Computed values

Within r2SCAN, HfTi2Sb (P21/m) is found to have a calculated bandgap energy of 0.00 eV.

Within HSE06, RuNiCu4 (P4/mmm) is found to have a density of states within about 0.4 eV of the Fermi energy of 0.418 states/eV per atom.